Calculated properties

Task: estimate the evGW0@r2SCAN result for PtSe2Br2 (C2/m).
Answer: computed smallest direct gap 1.875 eV

Task: estimate the RS-DDH result for a niobium dopant on a nickel site (NbNi) in hexagonal barium nickelate (P6₃mc, hexagonal) (1 out of 6) (remark: doubtful: the run may have ended in a false, metastable or unconverged electronic or spin state).
Answer: computed max. energy gap near EF 1.561 eV and computed energy separation between the highest filled and lowest empty states 0.000 eV

Q: What does HISS give for the (110) surface of NbW5Mo4 (P4/mmm) (6.7 Å film)?
A: The electronic DOS in a window of about ±0.2 eV centered on the Fermi energy is 0.699 states/eV per atom.

Task: estimate the PBEsol result for trigonal Mn₂Fe₅Co (P3m1, trigonal).
Answer: cell volume per atom 9.9 Å³/atom

Q: What does r2SCAN give for tetragonal Y₃CuZnAg (I4/mmm, tetragonal)?
A: The calculated density is 6.210 g/cm^3, the nearest-neighbor distance averaged over all atoms is 3.059 angstrom, the Zn–neighbour distance averaged over the 8 closest atoms is 3.105 angstrom and the Ag–neighbour distance averaged over the 8 closest atoms is 3.105 angstrom.

Q: What does optPBE-vdW give for Zn substituting for In (site 1 of 2) in Cu2HgIn2S5 (P1) (1 in 8) (remark: doubtful: it includes the strain energy of another functional's geometry)?
A: The substitution energy E_sub is -0.04 eV.

Task: estimate the SG4 result for monoclinic ZrTi₄Ir(010) surface (C2/m, monoclinic) (4.5-Å-thick slab).
Answer: computed band gap 0.00 eV

Task: estimate the HSE12s result for the (10-11) surface of Ag2Cu2In (R-3m) (10.0 Å film) (remark: doubtful: it includes the strain energy of another functional's geometry).
Answer: surface energy σ 0.48 J m⁻²

Q: What does PBEsol+SOC give for the (110) surface of USb (Pm-3m) (7.8 Å film)?
A: The electronic DOS in a window of about ±0.2 eV centered on the Fermi energy is 2.605 states/eV per atom, the highest spin moment of any atom is 2.432 μB and the maximum on-site orbital magnetic moment (absolute value) is 2.733 μB.

Task: estimate the MGGAC result for a neutral N vacancy (site 3 of 3) in Ti2CN (P3m1) (48-atom cell).
Answer: electronic DOS in a window of about ±0.4 eV centered on the Fermi energy 0.292 states/eV per atom

Q: What does LDA give for the (11-20) surface of InAl4N2P3 (R3m) (7.3 Å film)?
A: The ionisation energy is 5.51 eV.

Q: What does optB88-vdW give for Li substituting for Ag in AgZn7Ga4 (P-3m1) (1 in 4) (remark: doubtful: it includes the strain energy of another functional's geometry)?
A: The substitution energy E_sub is -0.50 eV.

Q: What does r2SCAN give for Sb substituting for Nb in a sheet of HfNb2Se6 (1 in 6)?
A: The substitution energy E_sub is 2.18 eV.

Task: estimate the PBEsol result for monoclinic Mg₂Zn₃S₄Se(010) surface (Cm, monoclinic) (3.9-Å-thick slab).
Answer: ionisation energy 6.27 eV

Task: estimate the PBEsol result for a carbon dopant on an oxygen site (CO) (site 1 of 3) in trigonal Ba₅Co₅O₁₄ (P3̄m1, trigonal) (1 out of 14).
Answer: computed energy separation between the highest filled and lowest empty states 0.000 eV

Q: What does PBEsol+D3(BJ) give for tetragonal BaZnAlSi₂(100) surface (I4̄m2, tetragonal) (8.9-Å-thick slab)?
A: The workfunction is 3.47 eV.